Simulation summary

ordered Mg0.2Cd0.8S0.6Te0.4 in I-4m2, tetragonal, (100) facet, film thickness 8.6 Å
functional: AM05
remark: doubtful: it includes the strain energy of another functional's geometry
surface energy: 0.31 J/m2

BaH2O7Br2 in C2/c, monoclinic, neutral Br vacancy defect, 24-atom cell, chemical potentials of the pure elements
functional: SevenNet-0 (machine-learned potential)
defect formation energy: 1.15 eV

Ti3Mo in Imma, orthorhombic, (110) facet, film thickness 6.8 Å
functional: optB88-vdW
work function: 4.05 eV

W2TiMoTe8 in P-6m2, hexagonal, neutral interstitial O atom, 36-atom cell, chemical potentials of the pure elements
functional: HSE
remark: doubtful: it includes the strain energy of another functional's geometry
defect formation energy: -0.74 eV